DFT results

crystal	symmetry	functional	result
Ag₂Na₂Br₃I	C2, #5	r2SCAN	ρ_calc 3.828 g/cm3; nearest-neighbor distance averaged over all atoms 2.755 angstrom; lattice parameter a 14.41 angstrom; length of lattice vector b 6.556 angstrom; lattice constant c 6.344 angstrom; lattice parameter β (conventional cell) 114.6 degrees
Mg2Ga	P63/mmc	LDA (VWN)+SOC	density of states N(E) averaged over approximately EF ± 0.2 eV 0.378 states/eV per atom